Simulation summary

r2SCAN run on 4H-SiC (P63mc), C on Si's site next to interstitial O (remark: C_Si–O_i(+3) can rearrange into a lower defect; the host may rearrange around C_Si–O_i(+3); C_Si–O_i(+1) can rearrange into a lower defect; C_Si–O_i can rearrange into a lower defect) finished: (3+/+) defect level above the top of the valence band = -0.22 eV